DFT results

[DFT (r2SCAN)] CaRuRhB2 (I-4m2, #119): ρλ along the worst axis = 36.7 ×10⁻¹⁶ Ω m²
[DFT (r2SCAN)] Y2AgS (Cmcm, #63): ρλ along the worst axis = 51.7 ×10⁻¹⁶ Ω m²
[DFT (r2SCAN)] Hf6AlSn2 (P-62m, #189): ρλ along the worst axis = 50.0 ×10⁻¹⁶ Ω m²
[DFT (r2SCAN)] Ba2Zn3Ge (Fmmm, #69): ρλ along the worst axis = 54.6 ×10⁻¹⁶ Ω m²
[r²SCAN+rVV10] HfNb2Se6 (C2/m, #12): ρλ along the worst axis = 266 ×10⁻¹⁶ Ω m²
[DFT (r2SCAN)] hcp Cd (P63/mmc): ρλ along the worst axis = 12.6 ×10⁻¹⁶ Ω m²
[DFT (r2SCAN)] Hf5Si3 (I4/mcm): ρλ along the worst axis = 21.4 ×10⁻¹⁶ Ω m²
[DFT (r2SCAN)] Pt2Zn (P2/m, #10): ρλ along the worst axis = 12.3 ×10⁻¹⁶ Ω m²
[DFT (r2SCAN)] NdZnSn (P63/mmc, #194): ρλ along the worst axis = 104 ×10⁻¹⁶ Ω m²
[DFT (r2SCAN)] CaAuIn4 (Cmcm, #63): ρλ along the worst axis = 25.5 ×10⁻¹⁶ Ω m²
[DFT (r2SCAN)] TaNbGe (Fmmm, #69): ρλ along the worst axis = 19.6 ×10⁻¹⁶ Ω m²
[DFT (r2SCAN)] CmZnAl3 (I4mm, #107): ρλ along the worst axis = 22.5 ×10⁻¹⁶ Ω m²